Computed values

Formula, Symmetry, Case, Functional, Remark, Result
monoclinic Co₂Zr₃Si₄, "C2/m, #12", "Mo_Zr (13-fold site), site fraction 1/9", DFT-PBEsol, -, N(E) within ~0.4 eV of EF 0.605 states/eV per atom
AlB2-type yttrium diboride, -, "Pt_Y, site fraction 1/18", AM05, -, N(E) within ~0.4 eV of EF 0.325 states/eV per atom
orthorhombic HfTiPd₄, "Cmmm, #65", -, DFT-r2SCAN, -, N(E) within ~0.4 eV of EF 0.576 states/eV per atom; excess enthalpy over a mechanical mixture of I4/mmm TiPd₂ and I4/mmm HfPd₂ 9.853 meV/atom
hexagonal Nb₃Te₄, "P6₃/m, #176", "Cl_Te (6-fold site), site fraction 1/16", DFT-HSE06, -, N(E) within ~0.4 eV of EF 0.276 states/eV per atom
monoclinic La₃Rh₇Au₂, "C2/m, #12", "La_Au[0], 36-site supercell", DFT-PBEsol, -, N(E) within ~0.4 eV of EF 0.704 states/eV per atom
orthorhombic MoIr₂Co, "Amm2, #38", "Fe_Ir (site 2 of 3), site fraction 1/16", DFT-PBEsol, -, N(E) within ~0.4 eV of EF 0.754 states/eV per atom; spin polarisation near the Fermi level 2.69 %; total magnetic moment per cell 3.771 Bohr magnetons; maximum local spin moment 0.724 Bohr magnetons
trigonal GaBiSe₂Te, "P3m1, #156", -, rev-vdW-DF2, -, N(E) within ~0.4 eV of EF 0.155 states/eV per atom
tetragonal Pd₁₂CuSb₃, "P4/mmm, #123", "Sb_Pd[0] (site 4 of 5), 32-site supercell", BEEF-vdW, -, N(E) within ~0.4 eV of EF 0.477 states/eV per atom
cubic Ni₃Sb, "Pm3̄n, #223", -, DFT-PBEsol, "doubtful: the average over energy may be far from the value at the Fermi level itself, and can even change the other way", N(E) within ~0.4 eV of EF 1.157 states/eV per atom
tetragonal V₅S₄, "I4/m, #87", "Li_V (7-fold site), site fraction 1/15", DFT-HSE06, "doubtful: the average over energy may be far from the value at the Fermi level itself, and can even change the other way", N(E) within ~0.4 eV of EF 0.355 states/eV per atom
B2 rhodium aluminide, "Pm3̄m, #221", -, WC, -, N(E) within ~0.4 eV of EF 0.336 states/eV per atom
orthorhombic V₄MoCr₃, "Pmmm, #47", -, DFT-HSE06, -, N(E) within ~0.4 eV of EF 0.759 states/eV per atom
trigonal Ta₄Nb₅, "P3̄m1, #164", "Hf_Ta (next to 8 Nb), site fraction 1/16", HISS, -, N(E) within ~0.4 eV of EF 1.131 states/eV per atom
DyCu2In, Fm-3m, "Hf substituting for Dy, 1 in 8", DFT-PBEsol, -, N(E) within ~0.4 eV of EF 1.414 states/eV per atom; spin polarisation near the Fermi level -74.19 %; total magnetic moment per cell 33.81 Bohr magnetons; maximum local spin moment 4.779 Bohr magnetons
Pt3Ag2Cu2, P-1, -, DFT-PBEsol, -, N(E) within ~0.4 eV of EF 0.587 states/eV per atom
orthorhombic CrRu₂, "Pnma, #62", -, TM, -, N(E) within ~0.4 eV of EF 0.870 states/eV per atom